Computed values

* amorphous InGaZnO4 (cooled at 3 K/ps), O atom (bonded to 1 Ga and 3 Zn; 2.68 Å from the defect) at interstitial H (charge -1; as H on metal; nearest metals Zn at 1.6 Å, Ga at 2.0 Å, Zn at 2.2 Å, Zn at 2.8 Å and Ga at 2.9 Å): r2SCAN meta-GGA (remark: not checked against measurements; a learned potential made the glass; usually not the lowest form at this charge; without the cell's charged background, about 0.2 eV higher per unit of positive charge; with the core hole its sign may differ) initial-state O 1s binding-energy shift (relative to its element's mean in the defect-free film) 0.57 eV, initial-state O 1s binding-energy shift (relative to the same atom without the defect) -0.14 eV